{"compound": "amorphous InGaZnO4 cooled from the melt at 270 K/ps", "system": "O atom (bonded to 1 In and 3 Ga; to 1 In and 2 Ga without the defect; 2.83 Å from the defect) at an O vacancy holding one H (charge +1; as H on metal; the missing O was bonded to 1 In and 2 Ga; nearest metals Ga at 1.8 Å, Ga at 2.0 Å, In at 2.5 Å, In at 3.2 Å and Zn at 3.2 Å)", "method": "LAK on r2SCAN geometries", "remark": "such values missed their lab check; a learned potential made the glass; includes a lasting rearrangement of the glass; the sign means little, as η is near 1", "oxygen-17 quadrupolar coupling C_Q [MHz]": 3.73}
{"compound": "amorphous In-Ga-Zn-O (In:Ga:Zn = 1:4:1)", "system": "O atom (bonded to 3 Ga at 1.88 to 1.96 Å), defect-free, quenched sample 2", "method": "r2SCAN meta-GGA", "remark": "such values missed their lab check; a learned potential made the glass", "oxygen-17 quadrupolar coupling C_Q [MHz]": 6.09, "asymmetry ηQ of the quadrupole coupling tensor": 0.10}
{"compound": "amorphous In-Ga-Zn-O (In:Ga:Zn = 4:1:1)", "system": "O atom (bonded to 3 In and 1 Zn; 2.68 Å from the defect) at interstitial H (charge -1; as H on metal; nearest metals In at 1.9 Å, Zn at 2.0 Å, In at 2.0 Å, Ga at 3.2 Å and In at 3.5 Å)", "method": "LAK on r2SCAN geometries", "remark": "such values missed their lab check; a learned potential made the glass; usually not the lowest form at this charge", "oxygen-17 quadrupolar coupling C_Q [MHz]": 2.53}
{"compound": "amorphous In-Zn-O with In:Zn = 1:2", "system": "O atom (bonded to 1 In and 3 Zn; 3.14 Å from the defect) at an O vacancy (charge +2; the missing O was bonded to 1 In and 3 Zn; nearest metals In at 2.3 Å, Zn at 2.4 Å, Zn at 2.5 Å, Zn at 2.7 Å and Zn at 3.3 Å)", "method": "HSE06 on r2SCAN geometries", "remark": "such values missed their lab check; a learned potential made the glass; the sign means little, as η is near 1", "oxygen-17 quadrupolar coupling C_Q [MHz]": -3.21}
{"compound": "amorphous In-Ga-Zn-O (In:Ga:Zn = 4:2:3)", "system": "O atom (bonded to 1 In, 1 Ga and 1 Zn; 3.68 Å from the defect) at an O vacancy holding one H (charge +1; as H on metal; the missing O was bonded to 2 In and 1 Ga; nearest metals Ga at 1.6 Å, In at 2.1 Å, In at 2.9 Å, In at 3.1 Å and Ga at 3.2 Å)", "method": "HSE06 on r2SCAN geometries", "remark": "such values missed their lab check; a learned potential made the glass", "oxygen-17 quadrupolar coupling C_Q [MHz]": 4.97}
{"compound": "amorphous In-Ga-Zn-O (In:Ga:Zn = 3:2:1)", "system": "O atom (bonded to 2 In and 1 Ga; 3.30 Å from the defect) at an O vacancy (charge +2; the missing O was bonded to 3 In and 1 Ga; nearest metals In at 2.1 Å, In at 2.5 Å, In at 2.5 Å, Ga at 2.8 Å and Ga at 3.7 Å)", "method": "LAK on r2SCAN geometries", "remark": "such values missed their lab check; a learned potential made the glass", "oxygen-17 quadrupolar coupling C_Q [MHz]": 5.70}
{"compound": "amorphous In-Ga-O with In:Ga = 1:1", "system": "O atom (bonded to 4 In; 2.64 Å from the defect) at interstitial H (charge -1; as a hydroxyl; nearest metals In at 2.4 Å, In at 2.5 Å, Ga at 2.8 Å, In at 2.9 Å and In at 3.0 Å)", "method": "LAK on r2SCAN geometries", "remark": "such values missed their lab check; a learned potential made the glass; it may ionize in a larger cell; metals trap two of the electrons, and in HSE06 such forms are almost never as stable as charge +1; includes a lasting rearrangement of the glass", "oxygen-17 quadrupolar coupling C_Q [MHz]": 3.36}
{"compound": "amorphous In-Ga-Zn oxide (In:Ga:Zn = 1:3:6)", "system": "O atom (bonded to 1 In, 1 Ga and 1 Zn at 1.87 to 2.12 Å), defect-free, quenched sample 1", "method": "r2SCAN meta-GGA", "remark": "such values missed their lab check; a learned potential made the glass", "oxygen-17 quadrupolar coupling C_Q [MHz]": 4.53, "asymmetry ηQ of the quadrupole coupling tensor": 0.78}
{"compound": "amorphous In-Ga-Zn-O (In:Ga:Zn = 2:2:1)", "system": "O atom (bonded to 1 In and 2 Ga at 1.80 to 2.10 Å), defect-free, quenched sample 3", "method": "HSE06 on r2SCAN geometries", "remark": "such values missed their lab check; a learned potential made the glass", "oxygen-17 quadrupolar coupling C_Q [MHz]": 5.09}
{"compound": "amorphous In-Ga-Zn oxide (In:Ga:Zn = 10:1:1)", "system": "O atom (bonded to 2 In and 1 Ga at 1.82 to 2.08 Å), defect-free, quenched sample 2", "method": "r2SCAN with semicore states", "remark": "such values missed their lab check; a learned potential made the glass", "oxygen-17 quadrupolar coupling C_Q [MHz]": 4.99}
{"compound": "amorphous In-Ga-Zn-O (In:Ga:Zn = 5:1:6)", "system": "O atom (bonded to 2 In and 2 Zn; 3.61 Å from the defect) at interstitial H (charge +1; as a hydroxyl; nearest metals Zn at 2.2 Å, Zn at 2.5 Å, In at 2.6 Å, In at 2.7 Å and Ga at 2.9 Å)", "method": "HSE06 on r2SCAN geometries", "remark": "such values missed their lab check; a learned potential made the glass", "oxygen-17 quadrupolar coupling C_Q [MHz]": 2.24}
{"compound": "amorphous In-Ga-Zn oxide (In:Ga:Zn = 3:1:1)", "system": "O atom (bonded to 2 In and 1 Ga at 1.82 to 2.09 Å), defect-free, quenched sample 4", "method": "r2SCAN meta-GGA", "remark": "such values missed their lab check; a learned potential made the glass", "oxygen-17 quadrupolar coupling C_Q [MHz]": 5.26, "asymmetry ηQ of the quadrupole coupling tensor": 0.65}
{"compound": "amorphous In-Ga-O with In:Ga = 1:5", "system": "O atom (bonded to 3 Ga; 2.89 Å from the defect) at an O vacancy holding one H (charge -1; as H on metal; the missing O was bonded to 1 In and 2 Ga; nearest metals Ga at 1.9 Å, In at 2.0 Å, Ga at 2.4 Å, Ga at 3.4 Å and Ga at 3.6 Å)", "method": "HSE06 on r2SCAN geometries", "remark": "such values missed their lab check; a learned potential made the glass; metals trap two of the electrons, and in HSE06 such forms are almost never as stable as charge +1", "oxygen-17 quadrupolar coupling C_Q [MHz]": 5.38}
{"compound": "amorphous In-Zn oxide (In:Zn = 1:3)", "system": "O atom (bonded to 1 In and 3 Zn; 3.26 Å from the defect) at an O vacancy holding one H (charge +1; as H on metal; the missing O was bonded to 2 In and 2 Zn; nearest metals Zn at 1.8 Å, Zn at 2.3 Å, In at 2.5 Å, In at 2.6 Å and Zn at 2.8 Å)", "method": "LAK on r2SCAN geometries", "remark": "such values missed their lab check; a learned potential made the glass", "oxygen-17 quadrupolar coupling C_Q [MHz]": -2.26}
{"compound": "amorphous In-Ga-Zn-O (In:Ga:Zn = 3:1:2)", "system": "O atom (bonded to 2 In and 1 Zn; to 3 In and 1 Zn without the defect; 1.79 Å from the defect) at an O vacancy (charge +2; the missing O was bonded to 3 In; nearest metals In at 2.1 Å, In at 2.2 Å, In at 2.6 Å, In at 2.7 Å and Zn at 3.6 Å)", "method": "HSE06 on r2SCAN geometries", "remark": "such values missed their lab check; a learned potential made the glass", "oxygen-17 quadrupolar coupling C_Q [MHz]": 5.82}
{"compound": "amorphous In-Ga-Zn-O (In:Ga:Zn = 1:1:2)", "system": "O atom (bonded to 1 Ga and 2 Zn; 2.40 Å from the defect) at interstitial H (charge +1; as a hydroxyl; nearest metals Ga at 2.4 Å, Zn at 2.6 Å, Zn at 2.8 Å, Ga at 2.8 Å and In at 3.0 Å)", "method": "r2SCAN meta-GGA", "remark": "such values missed their lab check; a learned potential made the glass", "oxygen-17 quadrupolar coupling C_Q [MHz]": 5.24, "asymmetry ηQ of the quadrupole coupling tensor": 0.30}
{"compound": "amorphous In-Ga-Zn oxide (In:Ga:Zn = 2:1:2)", "system": "O atom (bonded to 4 In and 1 Zn; 3.53 Å from the defect) at an O vacancy holding one H (charge +1; as H on metal; the missing O was bonded to 2 Ga and 1 Zn; nearest metals Ga at 1.8 Å, Zn at 2.1 Å, Ga at 2.3 Å, Zn at 2.9 Å and In at 3.2 Å)", "method": "r2SCAN meta-GGA", "remark": "such values missed their lab check; a learned potential made the glass; the sign means little, as η is near 1", "oxygen-17 quadrupolar coupling C_Q [MHz]": 1.75, "asymmetry ηQ of the quadrupole coupling tensor": 0.94}
{"compound": "amorphous Ga-Zn-O with Ga:Zn = 5:1", "system": "O atom (bonded to 3 Ga and 1 Zn; 3.27 Å from the defect) at interstitial H (charge -1; as H on metal; nearest metals Ga at 1.6 Å, Ga at 2.4 Å, Ga at 2.9 Å, Ga at 3.0 Å and Zn at 3.1 Å)", "method": "HSE06 on r2SCAN geometries", "remark": "such values missed their lab check; a learned potential made the glass; usually not the lowest form at this charge", "oxygen-17 quadrupolar coupling C_Q [MHz]": 1.56}
{"compound": "amorphous In-Ga-Zn-O (In:Ga:Zn = 1:2:1)", "system": "O atom (bonded to 1 In, 1 Ga and 1 Zn; 2.87 Å from the defect) at an O vacancy (charge 0; the missing O was bonded to 3 Ga; nearest metals Ga at 1.6 Å, Ga at 1.6 Å, Ga at 2.4 Å, Ga at 3.2 Å and Zn at 3.4 Å)", "method": "r2SCAN meta-GGA", "remark": "such values missed their lab check; a learned potential made the glass", "oxygen-17 quadrupolar coupling C_Q [MHz]": 4.70, "asymmetry ηQ of the quadrupole coupling tensor": 0.69}
{"compound": "amorphous-phase Ga2O3", "system": "O atom (bonded to 3 Ga; 1.58 Å from the defect) at interstitial H (charge -1; as a hydroxyl; nearest metals Ga at 2.6 Å, Ga at 2.6 Å, Ga at 2.8 Å, Ga at 2.8 Å and Ga at 2.9 Å)", "method": "r2SCAN meta-GGA", "remark": "such values missed their lab check; a learned potential made the glass; metals trap two of the electrons, and in HSE06 such forms are almost never as stable as charge +1", "oxygen-17 quadrupolar coupling C_Q [MHz]": 3.41, "asymmetry ηQ of the quadrupole coupling tensor": 0.83}
{"compound": "amorphous In-Zn-O with In:Zn = 1:1", "system": "O atom (bonded to 3 In and 1 Zn; 2.70 Å from the defect) at interstitial H (charge +1; as a hydroxyl; nearest metals Zn at 2.4 Å, In at 2.5 Å, Zn at 2.6 Å, In at 2.6 Å and In at 2.7 Å)", "method": "r2SCAN meta-GGA", "remark": "such values missed their lab check; a learned potential made the glass", "oxygen-17 quadrupolar coupling C_Q [MHz]": -2.18, "asymmetry ηQ of the quadrupole coupling tensor": 0.70}
{"compound": "amorphous In-Ga-Zn-O (In:Ga:Zn = 2:1:3)", "system": "O atom (bonded to 1 In and 3 Zn at 1.93 to 2.11 Å), defect-free, quenched sample 2", "method": "r2SCAN with semicore states", "remark": "such values missed their lab check; a learned potential made the glass", "oxygen-17 quadrupolar coupling C_Q [MHz]": -2.94}
{"compound": "amorphous In-Ga-Zn oxide (In:Ga:Zn = 1:3:2)", "system": "O atom (bonded to 1 Ga and 2 Zn; 3.77 Å from the defect) at an O vacancy holding two H (charge +2; as one H on metal and a hydroxyl; the missing O was bonded to 2 Ga and 1 Zn; nearest metals Ga at 1.9 Å, Ga at 2.0 Å, Zn at 2.9 Å, Ga at 3.3 Å and Ga at 3.3 Å)", "method": "HSE06 on r2SCAN geometries", "remark": "such values missed their lab check; a learned potential made the glass", "oxygen-17 quadrupolar coupling C_Q [MHz]": 5.36}
{"compound": "amorphous In-Ga-Zn-O (In:Ga:Zn = 2:1:1)", "system": "O atom (bonded to 3 In and 1 Ga at 1.92 to 2.27 Å), defect-free, quenched sample 5", "method": "r2SCAN meta-GGA", "remark": "such values missed their lab check; a learned potential made the glass", "oxygen-17 quadrupolar coupling C_Q [MHz]": 3.71, "asymmetry ηQ of the quadrupole coupling tensor": 0.14}